DFT results

According to PET-OMAD-S (machine-learned potential), IrCuIn4 [P4/mmm] has a volume of 20.8 Å³/atom.
At the BEEF-vdW level, ScPd2Au [P4/mmm] shows a resistivity times mean free path, ρλ (in the basal plane) of 40.77 10⁻¹⁶ Ω m² and a resistivity times mean free path, ρλ (along c) of 32.98 10⁻¹⁶ Ω m².
At the PBEsol level, ordered Cd$_{0.4}$Zn$_{0.6}$S$_{0.4}$Se$_{0.6}$ [Imm2, orthorhombic] (+0.5% biaxial strain in the (001) plane) (remark: doubtful) shows a mean electronic relative permittivity of 7.172 and a long-wavelength refractive index (mean over directions) of 2.678.
At the r²SCAN level, TiBaP$_2$S$_8$ [P$\bar{3}$, trigonal] (+4.5% biaxial strain in the (0001) plane, other dimensions held) shows a mean distance to the nearest neighbour of 2.210 Å, a shortest distance from Ba to its first shell of neighbours of 3.516 Å and a longest distance from Ba to its first shell of neighbours of 3.613 Å.
At the r²SCAN level, MgBeSe$_2$ [P$\bar{4}$m2, tetragonal] shows a hole mass (harmonic mean over directions) of 0.499 m_e.
At the r²SCAN level, MgCa$_4$Te$_3$S$_2$ [Imm2, orthorhombic] shows a mean electron effective mass of 0.46 m_e.
According to PBEsol, V4CrFe [P4/mmm] (+1% biaxial strain in the (001) plane) (remark: without LO-TO splitting) has a highest zone-center phonon frequency of 336 cm-1.
At the PBEsol level, CdAgNaSiO$_4$ [I$\bar{4}$, tetragonal] shows a hole mass (harmonic mean over directions) of 3.212 m_e, a shear modulus (Hill average) of 20.06 GPa, a Young's modulus (Hill average) of 56.15 GPa, an elastic constant C11 of 122.2 GPa and an elastic constant C12 of 96.00 GPa.
At the HISS level, Ba$_2$SeH$_2$ [P$\bar{3}$m1, trigonal] (at 8 GPa) shows a calculated smallest direct gap of 3.168 eV.
At the vdW-DF3-opt2 level, KF$_2$ [I4/mmm, tetragonal] (remark: doubtful: the average over energy may be far from the value at the Fermi level itself, and can even change the other way) shows a density of states within about 0.4 eV of the Fermi level of 0.898 states/eV per atom.
At the optB88-vdW level, NbTl$_3$O$_4$ [Imm2, orthorhombic] shows a mean electron effective mass of 0.74 m_e.
At the HSE06 level, Sc2ZrGaN [P4/mmm] shows a density of states within about 0.2 eV of the Fermi level of 0.390 states/eV per atom.
According to r²SCAN+rVV10, ordered PbS$_{0.4}$Se$_{0.4}$Te$_{0.2}$ [R3m, rhombohedral] (+2% uniaxial strain along [0001], other dimensions held) has an energy relative to the unstrained cell of 2.741 meV/atom and a uniaxial stress, positive in tension of 1.467 GPa.
According to r²SCAN, cadmium metaborate [Cccm, orthorhombic] (-1.6% uniaxial strain along [100]) has a longest distance from B to its first shell of neighbours of 1.494 Å and a mean transverse strain of 0.282 %.
According to PBEsol, Mo$_3$TiSi$_2$C$_6$ [P3m1, trigonal] (+1.5% uniaxial strain along [0001], other dimensions held) has a density of states within about 0.4 eV of the Fermi level of 0.432 states/eV per atom, an energy relative to the unstrained cell of 3.431 meV/atom and a uniaxial stress, positive in tension of 5.933 GPa.
At the PBEsol level, MoCu2 [P4/mmm] shows a density of states within about 0.2 eV of the Fermi level of 0.861 states/eV per atom, a Drude plasma energy (mean over directions) of 6.588 eV, a Drude plasma energy (in the basal plane) of 6.191 eV, a Drude plasma energy (along c) of 7.317 eV, a resistivity times mean free path, ρλ (mean over directions) of 7.462 10⁻¹⁶ Ω m² and a resistivity times mean free path, ρλ (in the basal plane) of 8.735 10⁻¹⁶ Ω m².
At the r²SCAN level, carborundum [Imm2, orthorhombic] shows a lattice constant a of 3.068 Å, a lattice constant b of 5.636 Å, a lattice constant c of 5.220 Å, a density of 2.951 g/cm³, a mean distance to the nearest neighbour of 1.753 Å and a shortest distance from Si to its first shell of neighbours of 1.879 Å. When SiC (phase not stated) is measured, the density is 3.2 g/cm³ (fibre).
At the PBEsol level, ordered CdSe$_{0.6}$Te$_{0.4}$ [Imm2, orthorhombic] (on the lattice of Hg5Se3Te2) (remark: without LO-TO splitting) shows a highest zone-center phonon frequency of 183 cm-1.
According to r²SCAN, VCsOBr$_2$Cl$_2$ [C2, monoclinic] has a calculated band gap of 1.26 eV.
At the PET-OMat-S (machine-learned potential) level, TaMg$_2$O$_3$ [C2/m, monoclinic] shows a highest zone-centre vibration of the computed cell of 520.9 cm⁻¹.
According to r²SCAN, InSr$_3$O [Pm$\bar{3}$m, cubic] (+2% biaxial strain in the (001) plane) has a resistivity times mean free path, ρλ (along c) of 16.73 10⁻¹⁶ Ω m², an energy relative to the unstrained cell of 0.712 meV/atom and a mean in-plane stress, positive in tension of 0.441 GPa.
At the r²SCAN level, YInS2 [R-3m] shows a formation energy of -1.64 eV/atom.
According to LDA, PdSnSb2 [Cmmm] has a volume of 23.9 Å³/atom.
According to optB86b-vdW, ordered Sc$_{0.75}$In$_{0.25}$N [Pm$\bar{3}$m, cubic] (at 2.5 GPa) has a volume of 11.6 Å³/atom.